La2Co2Sn2C (C2/m), 119Sn Mössbauer spectrum by r2SCAN → isomer shift against CaSnO3 or SnO2 (Sn) 1.84 mm/s, quadrupole splitting (Sn) -1.37 mm/s, field gradient Vzz (Sn) 15.2 ×10²¹ V/m², field gradient's asymmetry (Sn) 0.74
SnRb₂Br₅Cl (I4mm), Sn-119 Mossbauer data by r2SCAN+rVV10 → isomer shift against CaSnO3 or SnO2 (Sn) 0.96 mm/s, quadrupole splitting (Sn) 0.01 mm/s, field gradient Vzz (Sn) -0.117 ×10²¹ V/m², field gradient's asymmetry (Sn) 0.00
SnZn₂BaCl₈ (P-3), Sn-119 Mossbauer data by r2SCAN+rVV10 → isomer shift against CaSnO3 or SnO2 (Sn) 4.39 mm/s, quadrupole splitting (Sn) 0.41 mm/s, field gradient Vzz (Sn) -4.98 ×10²¹ V/m², field gradient's asymmetry (Sn) 0.00
Sn₂Sc₂Y₂C (I4/mmm), Sn-119 Mossbauer data by r2SCAN → isomer shift against CaSnO3 or SnO2 (Sn) 1.75 mm/s, quadrupole splitting (Sn) 0.11 mm/s, field gradient Vzz (Sn) -1.38 ×10²¹ V/m², field gradient's asymmetry (Sn) 0.00
SnZn₃Pd₄Sr₂ (P-4m2), Sn-119 Mossbauer data by r2SCAN → isomer shift against CaSnO3 or SnO2 (Sn) 1.87 mm/s, quadrupole splitting (Sn) 0.61 mm/s, field gradient Vzz (Sn) -7.41 ×10²¹ V/m², field gradient's asymmetry (Sn) 0.00
SnAg₂Se₃ (Fdd2), Sn-119 Mossbauer data by r2SCAN+rVV10 → isomer shift against CaSnO3 or SnO2 (Sn) 1.71 mm/s, quadrupole splitting (Sn) 0.75 mm/s, field gradient Vzz (Sn) -8.71 ×10²¹ V/m², field gradient's asymmetry (Sn) 0.44
Sn₄RuNi (I4/mcm), Sn-119 Mossbauer data by r2SCAN → isomer shift against CaSnO3 or SnO2 (Sn) 1.96 mm/s, quadrupole splitting (Sn) 0.83 mm/s, field gradient Vzz (Sn) -9.22 ×10²¹ V/m², field gradient's asymmetry (Sn) 0.76
Sn₂NaAs₂ (R-3m), Sn-119 Mossbauer data by r2SCAN+rVV10 → isomer shift against CaSnO3 or SnO2 (Sn) 2.28 mm/s, quadrupole splitting (Sn) 0.38 mm/s, field gradient Vzz (Sn) -4.61 ×10²¹ V/m², field gradient's asymmetry (Sn) 0.00
Sn₂Al₂SrBa₂ (Immm), Sn-119 Mossbauer data by r2SCAN → isomer shift against CaSnO3 or SnO2 (Sn) 1.86 mm/s, quadrupole splitting (Sn) 0.48 mm/s, field gradient Vzz (Sn) -5.58 ×10²¹ V/m², field gradient's asymmetry (Sn) 0.53
SnMg₄Sb (P4/mmm), Sn-119 Mossbauer data by r2SCAN → isomer shift against CaSnO3 or SnO2 (Sn) 1.71 mm/s, quadrupole splitting (Sn) -0.09 mm/s, field gradient Vzz (Sn) 1.09 ×10²¹ V/m², field gradient's asymmetry (Sn) 0.00
SnLi₂Br₄ (C2/m), Sn-119 Mossbauer data by r2SCAN+rVV10 → isomer shift against CaSnO3 or SnO2 (Sn) 4.27 mm/s, quadrupole splitting (Sn) -0.21 mm/s, field gradient Vzz (Sn) 2.50 ×10²¹ V/m², field gradient's asymmetry (Sn) 0.09
SnSc₃C (Pm-3m), Sn-119 Mossbauer data by r2SCAN → isomer shift against CaSnO3 or SnO2 (Sn) 1.61 mm/s, quadrupole splitting (Sn) 0.00 mm/s
Sn₂Pd₉Y (P4/mmm), Sn-119 Mossbauer data by r2SCAN → isomer shift against CaSnO3 or SnO2 (Sn) 1.73 mm/s, quadrupole splitting (Sn) 0.07 mm/s, field gradient Vzz (Sn) -0.87 ×10²¹ V/m², field gradient's asymmetry (Sn) 0.00
SnZnRu (I4/mmm), Sn-119 Mossbauer data by r2SCAN → isomer shift against CaSnO3 or SnO2 (Sn) 1.68 mm/s, quadrupole splitting (Sn) 0.26 mm/s, field gradient Vzz (Sn) -3.12 ×10²¹ V/m², field gradient's asymmetry (Sn) 0.00
TcRh6Sn (P4/mmm), 119Sn Mössbauer spectrum by r2SCAN → isomer shift against CaSnO3 or SnO2 (Sn) 1.41 mm/s, quadrupole splitting (Sn) -0.22 mm/s, field gradient Vzz (Sn) 2.66 ×10²¹ V/m², field gradient's asymmetry (Sn) 0.00
Sn₂AuPd₉ (P4/mmm), Sn-119 Mossbauer data by r2SCAN → isomer shift against CaSnO3 or SnO2 (Sn) 1.57 mm/s, quadrupole splitting (Sn) 0.16 mm/s, field gradient Vzz (Sn) -1.91 ×10²¹ V/m², field gradient's asymmetry (Sn) 0.00
SnPtRhTi (I-4m2), Sn-119 Mossbauer data by r2SCAN → isomer shift against CaSnO3 or SnO2 (Sn) 1.28 mm/s, quadrupole splitting (Sn) -0.67 mm/s, field gradient Vzz (Sn) 8.06 ×10²¹ V/m², field gradient's asymmetry (Sn) 0.00
Sc3CuAl3Sn2 (P-62m), 119Sn Mössbauer spectrum by r2SCAN → isomer shift against CaSnO3 or SnO2 (Sn) 1.74 mm/s, quadrupole splitting (Sn) 0.87 mm/s, field gradient Vzz (Sn) -10.5 ×10²¹ V/m², field gradient's asymmetry (Sn) 0.00
SnGa₃Mg₃ (P6₃/m), Sn-119 Mossbauer data by r2SCAN → isomer shift against CaSnO3 or SnO2 (Sn) 2.22 mm/s, quadrupole splitting (Sn) 0.73 mm/s, field gradient Vzz (Sn) -8.78 ×10²¹ V/m², field gradient's asymmetry (Sn) 0.00
SnCoYLa₂ (P4/mmm), Sn-119 Mossbauer data by r2SCAN → isomer shift against CaSnO3 or SnO2 (Sn) 1.78 mm/s, quadrupole splitting (Sn) -0.08 mm/s, field gradient Vzz (Sn) 0.96 ×10²¹ V/m², field gradient's asymmetry (Sn) 0.00
C₉H₁₃N₃OSSn (P2₁), Sn-119 Mossbauer data by r2SCAN+rVV10 → isomer shift against CaSnO3 or SnO2 (Sn) 1.40 mm/s, quadrupole splitting (Sn) -3.98 mm/s, field gradient Vzz (Sn) 48.0 ×10²¹ V/m², field gradient's asymmetry (Sn) 0.04
Hf2Ni2Sn (P4/mbm), 119Sn Mössbauer spectrum by r2SCAN → isomer shift against CaSnO3 or SnO2 (Sn) 1.45 mm/s, quadrupole splitting (Sn) -0.81 mm/s, field gradient Vzz (Sn) 9.74 ×10²¹ V/m², field gradient's asymmetry (Sn) 0.00
FrKSnS3 (C2/m), 119Sn Mössbauer spectrum by r2SCAN+rVV10 → isomer shift against CaSnO3 or SnO2 (Sn) 1.30 mm/s, quadrupole splitting (Sn) 1.38 mm/s, field gradient Vzz (Sn) -14.6 ×10²¹ V/m², field gradient's asymmetry (Sn) 0.95
Sc3MnAl3Sn2 (P-62m), 119Sn Mössbauer spectrum by r2SCAN → isomer shift against CaSnO3 or SnO2 (Sn) 1.74 mm/s, quadrupole splitting (Sn) 0.77 mm/s, field gradient Vzz (Sn) -9.25 ×10²¹ V/m², field gradient's asymmetry (Sn) 0.00
SnGa₂Ag₅ (Immm), Sn-119 Mossbauer data by r2SCAN → isomer shift against CaSnO3 or SnO2 (Sn) 2.81 mm/s, quadrupole splitting (Sn) -0.10 mm/s, field gradient Vzz (Sn) 1.10 ×10²¹ V/m², field gradient's asymmetry (Sn) 0.60
SnTlKBr₆ (P-31c), Sn-119 Mossbauer data by r2SCAN+rVV10 → isomer shift against CaSnO3 or SnO2 (Sn) 1.08 mm/s, quadrupole splitting (Sn) 0.00 mm/s, field gradient Vzz (Sn) 0.044 ×10²¹ V/m², field gradient's asymmetry (Sn) 0.00
SnRb₂Te₂S (P-1), Sn-119 Mossbauer data by r2SCAN+rVV10 → isomer shift against CaSnO3 or SnO2 (Sn) 1.58 mm/s, quadrupole splitting (Sn) 1.06 mm/s, field gradient Vzz (Sn) -11.2 ×10²¹ V/m², field gradient's asymmetry (Sn) 0.97
SnAg₂Sr₅ (I4/mcm), Sn-119 Mossbauer data by r2SCAN → isomer shift against CaSnO3 or SnO2 (Sn) 1.90 mm/s, quadrupole splitting (Sn) -0.16 mm/s, field gradient Vzz (Sn) 1.91 ×10²¹ V/m², field gradient's asymmetry (Sn) 0.00
Sr3Al2SnSi (Imm2), 119Sn Mössbauer spectrum by r2SCAN → isomer shift against CaSnO3 or SnO2 (Sn) 1.81 mm/s, quadrupole splitting (Sn) 0.29 mm/s, field gradient Vzz (Sn) -3.40 ×10²¹ V/m², field gradient's asymmetry (Sn) 0.41
SnNb₄GeC₂ (P-6m2), Sn-119 Mossbauer data by r2SCAN → isomer shift against CaSnO3 or SnO2 (Sn) 1.97 mm/s, quadrupole splitting (Sn) 2.09 mm/s, field gradient Vzz (Sn) -25.2 ×10²¹ V/m², field gradient's asymmetry (Sn) 0.00
zinc tin arsenide (R3m), Sn-119 Mossbauer data by r2SCAN+rVV10 → isomer shift against CaSnO3 or SnO2 (Sn) 1.88 mm/s, quadrupole splitting (Sn) 0.86 mm/s, field gradient Vzz (Sn) -10.3 ×10²¹ V/m², field gradient's asymmetry (Sn) 0.00
CaIrSn (P4/nmm), 119Sn Mössbauer spectrum by r2SCAN+rVV10 → isomer shift against CaSnO3 or SnO2 (Sn) 1.67 mm/s, quadrupole splitting (Sn) 0.31 mm/s, field gradient Vzz (Sn) -3.73 ×10²¹ V/m², field gradient's asymmetry (Sn) 0.00